Simulation summary

Within r²SCAN+rVV10, MeCHO adsorbed on Ru(0001), with a full layer of H in fcc hollows (coverage 0.99 per nm², intact) (remark: at best metastable, as a reacted form is lower in r2SCAN+rVV10) is found to have a net atoms-in-molecules (Bader) charge on the adsorbate of -0.02 e and a ΔΦ_ads of -0.26 eV.